Crystal & Space group & Functional & Remark & Theoretical gap between occupied and unoccupied bands at the sampled k-points (may overestimate the band gap, reported as 0 below 0.1 eV) [eV] \\
\hline
Tm2PtCrO6 & P21/c, No. 14 & r²SCAN & 4f levels left out & 0.66 \\
ErNi2Pb & Pnma & PBE & 4f levels left out & 0.00 \\
Hf5MnSb2 & I4/mcm, No. 140 & PBE & - & 0.00 \\
LuEu2Ni7C2 & P63/mmc, No. 194 & PBE+U & - & 0.00 \\